First-principles data

Crystal	Space group	System	Method	Remark	Static dielectric constant	lab value
Ba2AgO2F	R-3m	-	DFT (PBEsol)	-	12	-
RaInO6I	P312	-	r2SCAN meta-GGA	-	9	-
MgSbSeSI	C2/m	-	r2SCAN meta-GGA	-	27	-
zinc aluminum bismuth oxide (Zn2AlBiO6)	R3	-3% (11-20) biaxial strain	r2SCAN meta-GGA	-	14	-
SiO2	C2	-	DFT (PBEsol)	-	4	SiO2 (amorphous): static permittivity 3.9 (298 K)
Rb2Ag2TiSe4	C222	-	r²SCAN+D3(BJ)-ATM	-	9	-
Be2Cd2S3Se	Amm2	at p = 2.5 GPa	DFT (PBEsol)	-	9	-
barium nickel fluoride (BaNiF6)	R-3	-	PBEsol+U	-	11	-
SnZn2SiN4	I-4	-	r2SCAN meta-GGA	-	11	-
HfRb2Cl4Br2	I4/m	-	DFT (PBEsol)	-	7	-
Au2KRbSeS	Amm2	-0.5% (001) biaxial strain	r2SCAN meta-GGA	-	8	-
zinc indium tin oxide (ZnIn2SnO6)	R3	[0001] axis strained uniaxially by +1.2%	DFT (PBEsol)	doubtful	15	-